Computed values

| compound | symmetry | functional | result |
|---|---|---|---|
| Al<sub>4</sub>PtAg<sub>5</sub>La<sub>2</sub> | Cmmm | HSE06 | computed band gap E<sub>g</sub> 0.00 eV |
| AlIn5P6 | P-31m | PET-OMat-S (machine-learned potential) | G<sub>VRH</sub> 13.30 GPa; E<sub>VRH</sub> 37.55 GPa; frequency of the highest optical mode at Γ in the computed cell 265.3 cm^-1; Poisson's ratio ν<sub>H</sub> in the Hill approximation 0.412; longitudinal sound velocity v<sub>l</sub> (polycrystalline) 4.112 km/s; transverse acoustic velocity v<sub>T</sub> in polycrystalline form 1.594 km/s |